Simulation summary

At the r2SCAN on HSE06 geometries level, Al replacing Hf in polar orthorhombic HfO<sub>2</sub> [Pca2<sub>1</sub>, No. 29] (charge +1, spin 1, about C1 symmetry, nucleus: Hf with 7 O at 2.08 to 2.22 Å, 2.16 Å from the atom with the most spin) (remark: a lower, rearranged state exists; the electron may be partly the host's own; the isotropic part lacks core polarization) shows an isotropic ¹⁷⁷Hf hyperfine coupling a of -9.69 MHz and an axial ¹⁷⁷Hf hyperfine coupling b (A∥ = a + 2b) of -0.41 MHz.